zinc blende MgS; DFT-LDA; static k value: 6.6 [expt.: MgS (rock salt, Fm-3m): static permittivity = 11]